At the DFT-r2SCAN level, LaAg2Zn3 in Cmcm, #63 shows an imaginary part of the dielectric constant due to interband transitions at 3 eV of 8.1 and an imaginary part of the dielectric constant due to interband transitions at 5 eV of 5.8.

According to r²SCAN+U+rVV10, K2BaMnBr6 in P21/c has a spin splitting between the valence band edges of 0.49 eV and an energy separation between the spin-up and spin-down conduction band minima of 0.09 eV.

At the DFT-r2SCAN level, HfRhIrPt in Pmmm shows a Fermi-level density of states g(EF) in the presence of SOC of 0.46 per eV per atom and a binding energy per atom relative to free atoms (SOC included) of 6.65 eV/atom.

According to DFT-r2SCAN, CaMn2Bi2 in P-3m1, #164 has an average manganese spin moment with its induced spin polarisation included of 4.74 Bohr magnetons.

At the DFT-r2SCAN level, Ca4PdN in C2/c, #15 shows a width of the hyperbolic region of 0.00 eV and a mean imaginary dielectric constant ε₂ due to interband transitions at wavelengths of 800 to 2500 nm of 22.

At the r²SCAN with spin–orbit coupling level, La2MnGa6 in Fm-3m, #225 shows a spin magnetization of 0.17 T.

According to DFT-HSE06, SrZnPuO5 in C2/c, #15 has a calculated band-gap energy of 2.5 eV.

According to r²SCAN+rVV10, NbMoTe4 in Pm, #6 has a niobium 4d density of states at the Fermi energy per eV per niobium atom of 0.34, a molybdenum 4d density of states at the Fermi energy per eV per molybdenum atom of 0.31, a tellurium 5s density of states at the Fermi energy per eV per tellurium atom of 0.003 and a tellurium 5p density of states at the Fermi energy per eV per tellurium atom of 0.065.

At the r²SCAN+U level, distorted inverse spinel LiCuVO4 shows a heat of formation of -2.0 eV/atom.

According to DFT-HSE06, Co2Zn3Si in Fd-3m, #227 has a calculated band-gap energy of 0.0 eV.

According to DFT-r2SCAN, Fe6Ni5Zn in Cmmm has a bare plasma frequency ωpl of 5.61 eV, a square root of the mean-square Fermi velocity of 4.71 ×10⁵ m/s, a product of resistivity and mean free path of 9.82 ×10⁻¹⁶ Ω m², a smallest intraband plasma frequency of 5.47 eV, a largest intraband plasma frequency of 5.81 eV and a figure of merit ρλ along the optimal transport axis of 8.07 ×10⁻¹⁶ Ω m².

At the DFT-r2SCAN level, Pd3ZnAl2 in P4/mmm shows a reflectance at 450 nm of 28 %, a reflectance at 550 nm of 61 %, a reflectance at 633 nm of 83 % and a reflectance at 650 nm of 85 %.

According to DFT-r2SCAN, hexagonal Laves phase YRu2 has an imaginary part of the dielectric constant due to interband transitions at 3 eV of 20 and an imaginary part of the dielectric constant due to interband transitions at 5 eV of 7.3.

According to DFT-r2SCAN, Ca2EuIrO6 in R-3 has a DOS at EF of 0.35 per eV per atom.

At the r²SCAN+rVV10 level, BaAg2SiTe4 in I222, #23 shows a mean Bader effective charge QB of Ag of 0.14 e, a mean Bader effective charge QB of Ba of 1.44 e, a mean Bader effective charge QB of Si of 0.91 e and a mean Bader effective charge QB of Te of -0.66 e.

At the DFT-r2SCAN level, the 193Ir Mössbauer spectrum of YTiIr2Ga in I-4m2, #119 shows an Ir isomer shift δ (vs. Ir metal) of 1.92 mm/s.